SevenNet-l3i5 (machine-learned potential) predicts that a S substitutional on Sb in monoclinic Na9Sb2P (space group C2/m, no. 12) (substitution level 1/4) has a substitution energy of -1.12 eV. PBEsol gives a Ca substitutional on Y (site 1 of 2) in rhombohedral Y2Sc2AlN5 (space group R3m, no. 160) (substitution level 1/6) a substitution energy of 2.41 eV. SevenNet-0 (machine-learned potential) predicts that C substituting for N (next to 1 In, 4 Sc and 1 Y) in YSc2InN4 (space group I4/mmm) (1 in 16) has a substitution energy of 2.56 eV. PET-OMat-S (machine-learned potential) gives a Rh substitutional on Fe in rhombohedral CoFe (space group R-3m, no. 166) (substitution level 1/16) a substitution energy of -0.11 eV. PBEsol gives N substituting for O in OICl (space group R-3) (1 in 12) a substitution energy of 3.22 eV. r2SCAN+D3(BJ)-ATM predicts that a Sn substitutional on In in rhombohedral InScZnO4 (space group R3m, no. 160) (substitution level 1/4) (remark: doubtful) has a substitution energy of 1.37 eV. LDA predicts that an In substitutional on Ag in tetragonal Ti2Ag (space group I4/mmm, no. 139) (substitution level 1/9) has a substitution energy of -0.29 eV. PBE gives B substituting for Si (4-fold site) in Si3Se2O4 (space group C2) (1 in 9) a substitution energy of 1.89 eV.